Compound & Space group & System & Theory & Remark & Result \\
\hline
KMgSbBr5Cl & P1 & - & r2SCAN & - & elastic Debye temperature θD 140.1 K \\
SrCu4As2 & P42/mnm & Zn substituting for Cu, 1 in 16 & PBEsol & - & substitutional energy 0.00 eV \\
Ir2FeTi3 & P4/mmm & (110) facet, thickness t = 4.1 Å & r²SCAN+rVV10 & - & total magnetic moment per atom 0.30 μ_B/atom \\
ZnPd2Fe & - & (110)-oriented slab, ~8 Å thick, outermost Zn replaced by In & HSE06 & - & workfunction 4.32 eV \\
ZnCoRhMn & F-43m & (110) facet, thickness t = 8.2 Å & PBEsol & doubtful & mean nearest-neighbor separation 2.459 Å; slab thickness between the outermost nuclei 6.847 Å; minimum distance between any two atoms 2.410 Å \\
Ti2GaCuO6 & R3 & Co replacing Cu, site fraction 1/4 & HSEsol & - & theoretical largest spacing between adjacent energy levels near the Fermi level 1.128 eV; theoretical energy separation between the highest filled and lowest empty states 1.128 eV; total spin magnetic moment of the cell 2 μ_B; largest on-site spin moment 2.526 μ_B \\
Al2Hg4Cu2TeSe7 & Pm & - & HSE06 & doubtful: it includes the strain energy of another functional's geometry & ΔE_mix vs. Pmn21 CuHg2AlTe4 and Pmn21 CuHg2AlSe4 8.591 meV per atom \\
Si15C & Cmm2 & neutral Si vacancy (site 5 of 7), 32-atom supercell & HSE06 & doubtful: a label or description may not fit the structure that was computed & theoretical largest spacing between adjacent energy levels near the Fermi level 0.208 eV; theoretical energy separation between the highest filled and lowest empty states 0.208 eV \\
Sn3AsTe2 & I4/mmm & (110) facet, thickness t = 9.1 Å & HSE06 & - & theoretical VBM–CBM gap 0.00 eV \\
Pt4Pd3 & Immm & neutral Pd vacancy (next to 6 Pd and 6 Pt), 35-atom cell & HSE06 & - & density of electronic states g(E) within roughly 0.4 eV on either side of the Fermi level 1.179 states/eV per atom \\
CaP4 & P2_1/c & (010) facet, thickness t = 12.9 Å & BLYP & doubtful: it includes the strain energy of another functional's geometry & surface energy γ 0.61 J m⁻² \\
LiRb2As & Cmcm & (010) facet, thickness t = 8.2 Å & PBEsol & doubtful: the gap is so narrow that the bands may be crossed or inverted & theoretical VBM–CBM gap 0.02 eV \\